r2SCAN+rVV10 predicts that the band of the Si-H stretch of SiH3 bonded to Si (one mode per cell) at the reacting site after the step SiH3Cl(g) → SiH3* + Cl* (at two bonded surface atoms (bare Si and bare Si)) on otherwise hydrogen-covered silicon (110) face (1.3 nm² surface cell) (remark: not checked against measurements; the product may have lower forms) has a per-cell infrared absorption intensity for light polarized normal to the surface of 0.1 km/mol.